DFT results

When AgH2Cl4 (space group P-1) is calculated with r2SCAN+rVV10, the hole eff. mass (23° from a) is 3.2 m₀ and the effective hole mass 3° away from the [1−11] direction is 4.9 m₀.